Computed values

hydroxylated monoclinic HfO2(-111) with 2.3 terminal OH and 2.3 bridging OH per nm², one impact of a neutral 50 eV Ar atom, incident along the normal, aimed at a point 0.1 Å from the highest Hf atom, on a line that passes 1.78 Å from O 0.7 Å below the top and 0.10 Å from Hf 1.7 Å below the top, slab at 0 K, depths below the host's highest atom, negative above it by r2SCAN molecular dynamics (remark: the pseudopotentials make the closest collision's repulsion too high; the total energy wasn't well conserved; one trajectory, not a mean) => kinetic energy of the projectile at t = 0.8 fs 50.03 eV, kinetic energy of the projectile at t = 5 fs 50.04 eV, kinetic energy of the projectile at t = 9.2 fs 49.90 eV, kinetic energy of the projectile at t = 13.4 fs 48.77 eV, kinetic energy of the projectile at t = 17.6 fs 40.72 eV, kinetic energy of the projectile at t = 23.1 fs 0.68 eV
α-quartz SiO2(0001) with 9.7 geminal silanols per nm², after 6.3 exchanges per nm² of OH for F, one impact of a neutral 25 eV Ar atom, incident along the normal, aimed at a point 0.1 Å from the highest Si atom, on a line that passes 1.10 Å from F 0.1 Å above the top and 1.50 Å from O 0.4 Å below the top, slab at 0 K, depths below the host's highest atom, negative above it by r2SCAN molecular dynamics (remark: the total energy wasn't well conserved; one trajectory, not a mean) => kinetic energy of the projectile at t = 1.2 fs 25.02 eV, kinetic energy of the projectile at t = 7.1 fs 24.87 eV, kinetic energy of the projectile at t = 13 fs 23.45 eV, kinetic energy of the projectile at t = 20.4 fs 15.51 eV, kinetic energy of the projectile at t = 30.4 fs 4.60 eV, kinetic energy of the projectile at t = 54.1 fs 1.01 eV
free monolayer of h-BN, one impact of a neutral 5 eV O atom, incident along the normal, aimed at a point 0.1 Å from the highest B atom, on a line that passes 0.10 Å from B at the top and 1.38 Å from N at the top, slab at 0 K, at the moment of the greatest force on the projectile by r2SCAN molecular dynamics (remark: the total energy wasn't well conserved; one trajectory, not a mean) => E_kin,proj 1.20 eV
Si(100)-(2×1), with one F on each dimer atom, one impact of a neutral 25 eV Xe atom, incident along the normal, on a line that passes 1.31 Å from Si 2.5 Å below the top and 0.63 Å from Si 3.9 Å below the top, slab at 0 K, depths below the host's highest atom, negative above it by r2SCAN molecular dynamics (remark: one trajectory, not a mean) => kinetic energy of the projectile at t = 1.3 fs 25.02 eV, kinetic energy of the projectile at t = 11.6 fs 24.95 eV, kinetic energy of the projectile at t = 22.3 fs 24.54 eV, kinetic energy of the projectile at t = 33.2 fs 23.41 eV, kinetic energy of the projectile at t = 44.5 fs 22.20 eV, kinetic energy of the projectile at t = 55.9 fs 21.71 eV